DFT results

Hf7RuO16 (space group #1) by r2SCAN → bulk elastic modulus 164 GPa
Ga7Rh8RuF48 (space group R-3) by r2SCAN0 (remark: the magnetic order is undecided) → max. atomic moment 0.67 Bohr magnetons, magnetic polarization J 0.02 T
n = 3 Ruddlesden–Popper Sr4Ti3O10, titanium-site scandium (Sc_{Ti}) by the study of a defect (r2SCAN, against HSE06's band edges, with one trapped carrier's self-interaction removed) → ΔH_f of the defect at E_F = E_VBM + E_g/2 in its most favorable growth limit 0.10 eV
Cu4Mo5O17 (space group P-1) by r2SCAN+U → heat of formation -1.60 eV/atom
B6P(01-12) surface (space group #166) by r2SCAN+rVV10 → surface energy 2.93 J m⁻²
La2Pt3ZnSi4 (space group P-4m2) by r2SCAN → mean atomic volume 18.3 Å^3/atom
Zr4O(11-23) surface (space group #148) by r2SCAN+rVV10 → surface energy 2.12 J m⁻²
Ba3(AsO4)2 (space group #166) by an optimally tuned hybrid (PBE-based, with a spin-orbit correction) → theoretical difference between the minimum direct gap and the fundamental gap with the optimally tuned hybrid functional 0.22 eV
Li2ZnGe3 (space group P3m1) by r2SCAN+rVV10 → Wulff shape elongation 1, flatness of the Wulff construction 1.03, percentage of total facet area from the dominant form in the equilibrium morphology 27 %, weighted surface energy of the Wulff shape 0.858 J m⁻², energy of formation of a 5 nm nanocrystal -0.107 eV/atom, sphericity (Wulff construction) 0.96
WC-type OsB(10-11) surface by r2SCAN → surface energy 3.43 J m⁻²
Ac2SnTe (space group #141) by r2SCAN → magnetic moment 0.00 μ_B/atom
FeSn2 (space group #70) by r2SCAN → max. atomic moment 2.66 Bohr magnetons, magnetic polarization J 0.46 T, absolute spin polarisation at the Fermi level 1 %, energy gain of the FM state over the most stable alternative spin configuration 42 meV per magnetic atom [measured: FeSn2 (tetragonal, I4/mcm): ordered moment 1.6 μB (for Fe, neutron diffraction)]
CdGaAsS (space group #160) by HSE06 → magnetic moment 0.00 μ_B/atom
MgSn2O5 (space group #63), magnesium-site manganese (Mn_{Mg}) by r2SCAN, against HSE06's band edges → donor ionisation energy (E_C − E_D) 0.70 eV, min(E_T − E_V, E_C − E_T) for the deepest defect level 1.32 eV
InNbO4 (space group P2/c), gap: HSE06 by the Bethe-Salpeter equation (on r2SCAN's bands, from HSE06's gap) → E_opt (lowest bright exciton, band gap from HSE06) 4.29 eV
Hf4O (space group #64) by r2SCAN+rVV10 → mass per unit volume 13.42 g/cm^3, ΔE vs. competing phases 5 meV/atom, atomization energy per atom 7.13 eV/atom, density of states at the Fermi energy 0.43 per eV per atom